First-principles data

Task: estimate the r2SCAN+rVV10 result for HgIn2Te2Se2 (P1).
Answer: mean net atomic charge of Hg from Bader analysis 0.26 e, mean net atomic charge of In from Bader analysis 0.96 e, mean net atomic charge of Te from Bader analysis -0.41 e and mean net atomic charge of Se from Bader analysis -0.69 e

Task: estimate the r2SCAN result for Cu2Ag3 (C2/m).
Answer: mean net atomic charge of Cu from Bader analysis 0.04 e and mean net atomic charge of Ag from Bader analysis -0.03 e

Q: What does r2SCAN give for cubic YV₂Al₂₀ (Fd3̄m)?
A: The mean net atomic charge of Y from Bader analysis is 1.48 e, the mean net atomic charge of V from Bader analysis is -0.41 e and the mean net atomic charge of Al from Bader analysis is -0.03 e.

Q: What does r2SCAN give for orthorhombic Sc₅TiRu₆ (Immm)?
A: The mean net atomic charge of Sc from Bader analysis is 1.48 e, the mean net atomic charge of Ti from Bader analysis is 1.39 e and the mean net atomic charge of Ru from Bader analysis is -1.46 e.

Q: What does r2SCAN+rVV10 give for monoclinic C₁₉H₁₂CoN₄O₄ (Cc)?
A: The mean net atomic charge of Co from Bader analysis is 1.38 e, the mean net atomic charge of C from Bader analysis is 0.34 e, the mean net atomic charge of O from Bader analysis is -1.26 e, the mean net atomic charge of N from Bader analysis is -1.10 e and the mean net atomic charge of H from Bader analysis is 0.13 e.

Task: estimate the r2SCAN result for monoclinic Hf₄Ni₂Ga₅ (P2/m).
Answer: mean net atomic charge of Hf from Bader analysis 1.44 e, mean net atomic charge of Ni from Bader analysis -1.25 e and mean net atomic charge of Ga from Bader analysis -0.65 e

Q: What does r2SCAN give for CaInGa (C2/m)?
A: The mean net atomic charge of Ca from Bader analysis is 1.34 e, the mean net atomic charge of In from Bader analysis is -0.51 e and the mean net atomic charge of Ga from Bader analysis is -0.83 e.

Task: estimate the r2SCAN+rVV10 result for In3SbSe6 (P21/m).
Answer: mean net atomic charge of In from Bader analysis 1.19 e, mean net atomic charge of Sb from Bader analysis 1.04 e and mean net atomic charge of Se from Bader analysis -0.77 e

Task: estimate the r2SCAN result for tetragonal TiCr₂Mn₃ (P4/mmm).
Answer: mean net atomic charge of Ti from Bader analysis 1.02 e, mean net atomic charge of Cr from Bader analysis 0.15 e and mean net atomic charge of Mn from Bader analysis -0.44 e

Q: What does r2SCAN give for monoclinic Ca₃Pd₇Ge₄ (C2/m)?
A: The mean net atomic charge of Ca from Bader analysis is 1.40 e, the mean net atomic charge of Pd from Bader analysis is -0.57 e and the mean net atomic charge of Ge from Bader analysis is -0.05 e.

Task: estimate the r2SCAN result for monoclinic Ni₆CuAl₃ (P2₁/m).
Answer: mean net atomic charge of Ni from Bader analysis -0.94 e, mean net atomic charge of Cu from Bader analysis -0.16 e and mean net atomic charge of Al from Bader analysis 1.93 e

Task: estimate the r2SCAN result for LaNi2Al (Pmmn).
Answer: mean net atomic charge of La from Bader analysis 1.37 e, mean net atomic charge of Ni from Bader analysis -1.38 e and mean net atomic charge of Al from Bader analysis 1.39 e